1. monoclinic Al₄GaInP₂Sb₄ (space group Cm, No. 8): DFT-r2SCAN formation energy -0.30 eV/atom
2. MgHfSi2O7 (space group C2): DFT (LDA) (remark: doubtful: it includes the strain energy of another functional's geometry) formation energy -3.40 eV/atom
3. hexagonal Ag₃Ir₂Sc₃ (space group P6̄2m, No. 189): DFT (LDA) formation energy -0.55 eV/atom
4. monoclinic In₃S₆Sb (space group P2₁/m, No. 11): SevenNet-l3i5+D3(BJ) (machine-learned potential) formation energy -0.59 eV/atom
5. triclinic Ca₈GeP₈Sn₃ (space group P1, No. 1): PET-OMat-S (machine-learned potential) formation energy -0.84 eV/atom
6. triclinic Mo₄S₆SeTe (space group P1, No. 1): r²SCAN+D3(BJ) formation energy -0.91 eV/atom
7. La3Pd4Cd4 (space group Immm): SevenNet-0 (machine-learned potential) formation energy -0.65 eV/atom
8. Ni2CrS4 (space group I-42m): r²SCAN+rVV10 formation energy -0.55 eV/atom
9. monoclinic Cu₂GeMnS₂Te₂ (space group C2, No. 5): DFT-PBEsol formation energy -0.20 eV/atom
10. tetragonal Br₂Cl₄CsMnTl (space group I4̄m2, No. 119): DFT-HSE06 formation energy -1.21 eV/atom
11. tetragonal AlCo₂Ru₂Ti₂Zn (space group P4̄m2, No. 115): WC (remark: doubtful: it includes the strain energy of another functional's geometry) formation energy -0.53 eV/atom
12. orthorhombic PdPtSi₂ (space group Pmc2₁, No. 26): DFT (LDA) (remark: doubtful: it includes the strain energy of another functional's geometry) formation energy -0.66 eV/atom
13. trigonal Co₉Fe₂Pd (space group P3m1, No. 156): MS-PBEl (remark: doubtful: it includes the strain energy of another functional's geometry) formation energy 0.05 eV/atom
14. CaCdOS (space group P63mc): RPA@r²SCAN (remark: doubtful: it includes the strain energy of another functional's geometry) formation energy -1.94 eV/atom
15. monoclinic Hg₄S₃Te (space group Pm, No. 6): DFT-r2SCAN formation energy -0.19 eV/atom
16. hexagonal Al₃MnNiPtZr₃ (space group P6̄, No. 174): DFT-PBEsol formation energy -0.70 eV/atom